{"formula": "IS₂Tl₅", "sg": "I4/mcm", "xc": "r²SCAN", "density ρ [g/cm3]": 7.86, "energy relative to competing phases [meV/atom]": 26, "cohesion energy [eV per atom]": 2.69}